Calculated properties

Sc3In3ZrSe8 in R-3m, Zr vacancy / r2SCAN+rVV10 with HSE06 band edges (remark: further charges may be stable) / transition level (3−/4−) above E_v: 0.06 eV / transition level (3−/4−) below E_c: 0.24 eV